Simulation summary

Task: estimate the r²SCAN result for Zn₄CdMgSe₂Te₄ (space group C222) ([100]–[010] shear strain: +3.6%).
Answer: strain energy 2.989 meV/atom and shear stress σ_s 0.939 GPa

Task: estimate the PET-OMat-S (machine-learned potential) result for CrB-type YSi (space group Cmcm) (+1.6% uniaxial strain along [100], other dimensions held).
Answer: lowest zone-centre optic mode frequency (negative when imaginary) 139.9 cm^-1

Q: What does LDA give for CuAg (space group P4/nmm) (cell parameters taken from RhCu) (remark: doubtful)?
A: The average v_F is 10.23 10⁵ m/s.

Q: What does r²SCAN give for IrHf (space group P4/mmm) (remark: without LO-TO splitting)?
A: The maximum zone-center phonon frequency (no LO-TO splitting) is 137 cm^-1.